DFT results

compound & symmetry & method & calculated minimum vertical band gap [eV] \\
\hline
tetragonal TeI$_{2}$ & #136 & PBE0 & 2.170 \\